Simulation summary

MS2 gives monoclinic Al5N3As2 [C2, no. 5] a calculated band gap of 1.27 eV.